- substitutional Cl on the O site in amorphous In-Ga-O (In:Ga = 2:1), at E_F = E_CBM, against ½Cl₂ and ½O₂: DFT (r2SCAN) (remark: a learned potential made the glass; not checked against measurements; some sites trap no further electrons; some of its traps are shallow in r2SCAN, and may ionise in a larger cell) σ(E_f) over sites, q = -1 0.69 eV